Calculated properties

With rev-vdW-DF2, we obtain for the band of the rock of CH3 bonded to Si (mixed with the antisymmetric Si-C stretch of CH3 bonded to Si; the lower in wavenumber of 2 such; one mode per cell) at the reacting site after the step O-H* + SiMe3(OEt) → O-SiMe2(OEt)* + CH4 on a-SiO2 terminated by OH at an areal density of 4.1 nm⁻² (cell area 1.5 nm²) (remark: not checked against measurements; one small patch, and a learned potential made the glass; the product may have lower forms) an I_IR per cell (E ⊥ surface) of 13 km/mol.